compound; symmetry; method; result
BeNaKGeBr₆; R3; r²SCAN; "density ρ 3.131 g/cm3; ⟨d_NN⟩ 2.466 Å; lattice parameter a 7.183 Å; lattice constant c 22.19 Å; average distance from the Br site to its first coordination shell 2.300 Å"
NiCo₃Nb₂Si₄; P4̄m2; r²SCAN; formation energy per atom -0.5 eV atom⁻¹